Simulation summary

* ErPtGa in Pnma, no. 62: r²SCAN Re(ε) at 633 nm -1.5, optical dielectric constant (imaginary part, 633 nm) 12
* Hf$_{4}$CS$_{5}$ in C2/m, no. 12: r²SCAN Re(ε) at 633 nm 15, optical dielectric constant (imaginary part, 633 nm) 7.8
* Y$_{5}$Zn$_{2}$Sb in I4/mcm, no. 140: r²SCAN Re(ε) at 633 nm -2.6, optical dielectric constant (imaginary part, 633 nm) 12
* Ca$_{2}$Y$_{3}$Se$_{6}$ in C2/m, no. 12: r2SCAN+rVV10 Re(ε) at 633 nm 4.7, optical dielectric constant (imaginary part, 633 nm) 0.28
* ZrPd$_{2}$In$_{2}$ in Pmmn, no. 59: r²SCAN Re(ε) at 633 nm -4.3, optical dielectric constant (imaginary part, 633 nm) 22
* Ag$_{5}$Au$_{7}$ in C2/m, no. 12: r²SCAN Re(ε) at 633 nm -15, optical dielectric constant (imaginary part, 633 nm) 2.3
* La3Cu4P4 in Immm: r²SCAN Re(ε) at 633 nm 7.9, optical dielectric constant (imaginary part, 633 nm) 17
* Pd$_{2}$RhS$_{2}$ in Ibam, no. 72: r²SCAN Re(ε) at 633 nm 2.3, optical dielectric constant (imaginary part, 633 nm) 23